## gas-phase dissociation NbCl5(OMe2) → NbCl4(OMe2) + Cl
ωB97M-V//ωB97X-D3(BJ) results
remark: not checked against measurements
energy required to break the bond at T = 0 K: 2.69 eV

## a shorted capacitor of wurtzite Al0.67Sc0.33N (0001) on Pt(111) and under Ti(0001), 8 cation planes thick, ordered alloy with zigzag chains of the rarer cation, fcc Pt and hcp Ti strained to fit the film, single domain, at the bottom electrode
PBEsol with a finer k-mesh on r²SCAN+rVV10 geometries results
remark: the same calculation in r2SCAN+rVV10 missed its lab check; an electrode reconstructed; an interface reacted; includes any change in the interface's bonding
change in electron Schottky barrier height on polarization reversal (P away from minus toward the electrode): -0.75 eV

## CoF$_2$(110) facet, reaction Co* + F* + CH4(g) → Co(CH3)* + HF(g) at a top Co atom (originally bonded to 5 F), cell area 1.25 nm²
r²SCAN+rVV10 results
remark: not checked against measurements
ligand-uptake reaction energy: 2.26 eV

## polar orthorhombic HfO$_2$ in Pca2$_1$, complex formed by Hf-site Y and Hf-site Y (Y$_{Hf}$–Y$_{Hf}$), charge -1, spin 1/2, about C1 symmetry, nucleus: O with 2 Hf at 2.05 to 2.09 Å and 2 Y at 2.19 to 3.02 Å, 2.67 Å from the atom with the most spin
r²SCAN on HSE06 geometries results
remark: this charge is never the stable one; the electron may be partly the host's own
eQV_zz/h at the ¹⁷O nucleus: 1.77 MHz
Voronoi spin population of the atom: 0.073 electrons

## gaseous TeMe(CF3), name: methyl(trifluoromethyl)tellurium
binary-encounter-Bethe (BEB) theory on Hartree-Fock orbitals with an ωB97M-V threshold results
remark: this method missed its lab check
maximum total EI cross section: 11.3 Å²

## rutile SnO$_2$, Sn-site Mn (Mn$_{Sn}$), charge +1, spin 2, about C2v symmetry, nucleus: O with 1 Mn at 2.05 Å and 2 Sn at 2.25 Å, 2.05 Å from the atom with the most spin
DD-PBE0 on HSE06 geometries results
isotropic ¹⁷O hyperfine constant A$_{iso}$: -13.4 MHz
uniaxial hyperfine constant b of the oxygen-17 nucleus (A∥ = a + 2b): -31.9 MHz
eQV_zz/h at the ¹⁷O nucleus: -12.0 MHz
Voronoi spin population of the atom: 0.856 electrons

## the reaction Ir(Me-amd)(CO)2* → Ir(Me-amd)(CO)* + CO* on Ir(111) precovered with 7.4 O per nm², 1.61 nm² cell, Me-amd: N,N'-dimethylacetamidinate
harmonic transition-state theory on RPBE//rev-vdW-DF2 results
remark: the barrier may be too high, as the path starts above the reactants' lowest state; may be too fast, as any rise to the separated fragments isn't counted
log10 of the reactive sticking coefficient at 300 °C, neglecting site blocking by the layer: -22.0

## monoclinic Ga$_2$O$_3$, complex formed by Ga-site Zn and O-site C (Zn$_{Ga}$–C$_{O}$), charge 0, spin 1/2, on the Ga site with 4 O at a mean 1.84 Å and the O site with 3 Ga at a mean 1.87 Å, about C1 symmetry, nucleus: Zn with 3 O at 1.88 to 1.95 Å and 1 C at 2.15 Å, part of the defect, 2.15 Å from the atom with the most spin
DD-PBE0 on HSE06 geometries results
remark: the isotropic part lacks core polarization
⁶⁷Zn isotropic hyperfine interaction A$_{iso}$: 73.4 MHz
axial hyperfine parameter b(⁶⁷Zn) (where A∥ = a + 2b): 11.5 MHz

## alpha-GaN, complex formed by N-site S and Ga-site Cd (S$_{N}$–Cd$_{Ga}$), charge +1, spin 1/2, about C1 symmetry, nucleus: Cd with 3 N at 2.10 to 2.21 Å and 1 S at 2.40 Å, part of the defect, 2.21 Å from the atom with the most spin
DD-PBE0 on HSE06 geometries results
remark: the isotropic part lacks core polarization
isotropic part of the hyperfine interaction with cadmium-111: 380 MHz
axial part (A∥ − a$_{iso}$)/2 of the cadmium-111 hyperfine interaction: -40.2 MHz

## 2H-WSe$_2$, complex formed by Se-site O and Se-site N (O$_{Se}$–N$_{Se}$), 2H polytype, at the measured lattice, charge -1, C3v symmetry, local vibrational mode: the 3rd highest of 5, shared by the defect's N and O
HSE06 hybrid DFT results
ω$_{harm}$: 524 cm-1

## am-In$_2$O$_3$, H atom (of a hydroxyl; nearest O at 0.995 and 1.67 Å; its O has In at 2.17 Å (which has 5 O), In at 2.33 Å (6 O), In at 2.43 Å (5 O)) at interstitial H (charge -1; as a hydroxyl; nearest metals In at 2.5 Å, In at 2.6 Å, In at 2.8 Å, In at 2.8 Å and In at 3.0 Å)
r2SCAN meta-GGA results
remark: such values missed their lab check, which had only other elements; a learned potential made the glass; it may ionize in a larger cell; metals trap two of the electrons, and in HSE06 such forms are almost never as stable as charge +1; includes a lasting rearrangement of the glass
²H C_Q: 0.204 MHz
electric field gradient asymmetry parameter: 0.03

## a-In-Zn-O (cation ratio In:Zn = 1:3), O atom (bonded to 1 In and 3 Zn; 3.05 Å from the defect) at an O vacancy holding two H (charge +2; as one H on metal and a hydroxyl; the missing O was bonded to 4 Zn; nearest metals Zn at 1.9 Å, Zn at 1.9 Å, Zn at 2.1 Å, Zn at 3.2 Å and Zn at 3.4 Å)
LAK on r²SCAN geometries results
remark: such values missed their lab check; a learned potential made the glass
oxygen-17 quadrupolar coupling C_Q: 2.35 MHz

## antiparallel bilayer GeI$_2$ sliding from AbC AcB to AbC BaC stacking, stacking written from the bottom layer up, anion sites capitalized
r²SCAN+rVV10 results
remark: not checked against measurements
shear domain wall energy (Frenkel-Kontorova model): 0.427 eV/nm
Frenkel-Kontorova tensile soliton energy: 0.691 eV/nm
tensile DW width (FK model): 5.16 nm

## 4H-SiC in P6$_3$mc, complex formed by a C interstitial and Si-site Mg (C$_{i}$–Mg$_{Si}$), 4H polytype, charge -1, spin 1/2, on the quasi-cubic site of Si, about Cs symmetry, nucleus: C with 1 C at 1.27 Å, 2 Si at 1.79 to 1.95 Å and 1 Mg at 2.22 Å, part of the defect and with the most spin, mean of 2 alike
r²SCAN on HSE06 geometries results
remark: in a test radical the isotropic part was over 25% off the all-electron value
A$_{iso}$(¹³C): 96.0 MHz
b(¹³C) (where A∥ = a + 2b): 27.8 MHz

## aqueous cleavage of the Ge-Ge bond of Ge(OGeH3)2(GeH3)-GeH3 (a cluster model of germanium under its native oxide) by water, +3 explicit H2O, pure H2O, associative
ωB97M-V/SMD//B3LYP-D4 results
remark: this method missed its lab check; in ωB97M-V/SMD it lies below a neighboring minimum, so is no barrier from that side
free energy of activation from the separated reactants to the first transition state at 25 °C (Ge–O bond formation with 2 hydrogen transfers): 102.2 kJ mol⁻¹
Gibbs free energy of TS3 (H transfer) relative to the separated reactants at 25 °C: 116.0 kJ mol⁻¹

## clean Cu(111), ordered monolayer of the phosphonic acid C10H6F17O3P (R-PO(OH)2 → RPO3H* + ½ H2, R = 1H,1H,2H,2H-perfluorodecyl), 2.6 molecules per square nanometre, with 1 in the computational cell
rev-vdW-DF2 results
remark: this kind of calculation missed its lab check; such changes were mostly too negative
work function difference (coated minus uncoated): -0.18 eV

## germanium-doped R3m InGaZnO$_4$ with a dopant concentration of 3.1×10²¹ cm⁻³ (25% of the zinc sites), crystal with separate Ga and Zn layers, neutral dopants in a periodic supercell, undoped r2SCAN lattice parameters, C$_s$ site symmetry, without SOC
HSE06 on r²SCAN geometries results
remark: not checked against measurements; the host is distorted throughout the cell; the valence band edge is ill-defined
calculated band centre of the Ge s gap band above the VBM: 2.08 eV
calculated onset of the Ge s impurity band in the band gap, measured from the valence band top: 1.97 eV
calculated top of the Ge s level in the gap above the valence band edge: 2.20 eV
f$_{occ}$ of the Ge s in-gap level: 100 %
Ge localization of the in-gap Ge-s level: 35 %

## t-ZrO$_2$ (101) slab in vacuum (P42/nmc, 6 cation layers), indexed on a 3.6 × 3.6 × 5.2 Å cell, with 2 H2O taken up on each face, doped with 2 N for O and 1 O vacancy per 45 Å² cell, dopants in the middle layers
LDA on r²SCAN+rVV10 geometries results
remark: not checked against measurements; sensitive to the arrangement of H
absolute change in vacuum-level offset upon doping: 0.15 eV

## sapphire (Al$_2$O$_3$), Al-site Ca (Ca$_{Al}$), charge 0, spin 1/2, about C1 symmetry, nucleus: Al with 6 O at 1.80 to 2.03 Å, 1.96 Å from the atom with the most spin
r²SCAN on HSE06 geometries results
remark: the isotropic part lacks core polarization
²⁷Al isotropic hyperfine coupling constant: -12.4 MHz
²⁷Al anisotropic hyperfine constant b (A∥ = a + 2b): -0.53 MHz

## Pca2_1 HfO$_2$:(La,Si) with 12.5% La and 6.25% Si on the cation sublattice and 3.12% charge-compensating V_O on the O sublattice, σ = 0, single SQS configuration, Hf$_{26}$La$_4$Si$_2$O$_{62}$
HSE06 hybrid DFT results
remark: not checked against measurements
calculated E$_{gap}$ (counting any defect levels): 5.82 eV

## CH$_3$CHCH* → CH$_3$CCH* + H* step on the (101) face of Al/Cu-terminated θ-CuAl$_2$
rev-vdW-DF2 results
d(C–H) at the transition state for the bond being cleaved: 1.60 angstrom
ν‡ (magnitude of the imaginary frequency, fixed slab): 1113 cm-1
Bader charge on the adsorbate in the transition state (net): -1.47 e
ZPE(TS) − ZPE(reactant state): -0.19 eV

## HfZrO4 in Pc, Al on Zr's site next to Y on Hf's site, polar orthorhombic phase, Hf and Zr in alternate (001) planes, charge -2, atom: O with 1 Al at 1.86 Å, 1 Zr at 2.09 Å and 1 Y at 2.30 Å, 1.9 Å from the defect
r²SCAN ΔSCF results
remark: such values missed their lab check
oxygen 1s core-electron binding energy minus its value at the same site in the defect-free lattice: -0.71 eV
O 1s binding energy minus its site-averaged value in the defect-free lattice: -0.93 eV
O 1s BE shift due to initial-state effects, relative to the same lattice site in the pristine bulk: -0.84 eV
final-state relaxation contribution to the O 1s BE shift from the perfect-lattice value at the same site: 0.13 eV

## Si$_2$H$_6$* on I-precovered Mo(110), 5.3 I nm⁻², A = 1.12 nm²
r²SCAN+rVV10//rev-vdW-DF2 results
remark: the same calculation in rev-vdW-DF2 missed its lab check on clean surfaces; an adsorbed state may be short-lived; only a state on top of the layer, and a chemisorbed one may have been missed; it may split as it lands
E$_{ads}$ (negative if bound): -0.28 eV

## NbB$_2$ in P6/mmm, Ir$_{i}$ migration
optB86b-vdW on r²SCAN geometries results
remark: not checked against measurements
migration energy in the (001) plane: 4.16 eV
E$_m$ (3D), upper bound: 4.44 eV
transition-state solution energy of Ir, highest saddle, vs. elemental bulk Ir: 10.55 eV
energy of the true interstitial relative to the lowest-energy configuration, in which it occupies a host site: 4.05 eV
migration barrier for purely interstitial diffusion, without occupying a host lattice site: 0.18 eV